Computed values

With rev-vdW-DF2, we obtain for SiH2I2 adsorbed on Co/Si-terminated CoSi(100) precovered with 20.5 Co per nm² (1.17 nm² cell) (remark: an adsorbed state may be short-lived; it may split as it lands) a shortest adsorbate-to-substrate I–Co bond distance of 2.57 Å, a maximum I-Si bond length within the adsorbate of 2.56 Å and a maximum Si-H bond length within the adsorbate of 1.50 Å.